Computed values

Task: estimate the r2SCAN+D3(BJ)-ATM result for MgZnSe2 in Pmc21, No. 26.
Answer: calculated smallest direct gap 2.555 eV

Task: estimate the PBEsol result for Cd2AsCl in I-42d, No. 122 (remark: doubtful).
Answer: hole mass (harmonic mean over directions) 4.714 m_e

Q: What does rMS-RPBEl give for Ti2ZnSn in P4/mmm, No. 123?
A: The formation energy is -0.2 eV per atom.

Task: estimate the r2SCAN+SOC result for HfZnCuAl in F-43m, No. 216.
Answer: formation energy -0.2 eV per atom

Q: What does RPA@r2SCAN give for HfTaGaC in P-3m1?
A: The formation energy is -0.7 eV per atom.

Task: estimate the PBEsol result for Sr3GaO in Pm-3m.
Answer: formation energy -1.3 eV per atom

Q: What does r2SCAN give for Sc2ZnAl in Pmma, No. 51?
A: The density is 4.013 g/cm³, the mean distance to the nearest neighbour is 2.873 Å, the lattice constant a is 4.743 Å, the lattice constant b is 3.352 Å, the lattice constant c is 9.487 Å and the mean distance from the Zn site to its 8 nearest neighbours is 2.886 Å.

Q: What does AM05 give for Be2SnGeBi2As2 in C2, No. 5 (remark: doubtful: it includes the strain energy of another functional's geometry)?
A: The formation energy is 0.1 eV per atom.